DFT results

Calculations on Cr substituting for Sn (Cr_Sn) in tetragonal rutile stannic oxide (charge +2, spin 1, about C2v symmetry, nucleus: Sn with 6 O at 2.02 to 2.24 Å, 3.58 Å from the atom with the most spin, mean of 2 alike) with PBEsol on HSE06 geometries (remark: the isotropic part lacks core polarization) yield an isotropic ¹¹⁹Sn hyperfine coupling a of -13.1 MHz and an axial ¹¹⁹Sn hyperfine coupling b (A∥ = a + 2b) of -0.58 MHz.